monoclinic MoTaCa2O6 in No. 14; r2SCAN+U; calculated density: 6.14 g/cm³; E_hull (compound itself excluded from the hull): -35 meV/atom
orthorhombic Ir6HfY5 in No. 65; r²SCAN; calculated density: 12.61 g/cm³; E_hull (compound itself excluded from the hull): 14 meV/atom; cohesive energy: 6.69 eV atom⁻¹; N(EF): 0.34 per eV per atom